Q: What does r2SCAN give for Ca2Cu3As4 in Ibam?
A: The field gradient Vzz (Ca) is -0.15 ×10²¹ V/m², the field gradient's asymmetry (Ca) is 0.34, the quadrupole coupling size (Ca) is 0.148 MHz, the highest NQR line (Ca) is 0.031 MHz, the field gradient Vzz (As) is 20.4 ×10²¹ V/m² and the field gradient's asymmetry (As) is 0.10.